First-principles data

Crystal  Space group  Case  Theory  Lattice constant a [Å]  Lattice constant b [Å]  Lattice constant c [Å]  Density [g/cm³]  Mean distance to the nearest neighbour [Å]  Shortest distance from Se to its first shell of neighbours [Å]
GaSe<sub>2</sub>  P1  uniaxial [100] strain of +1.6%  hybrid DFT (HSE06)  3.948  6.336  7.205  4.661  2.368  2.326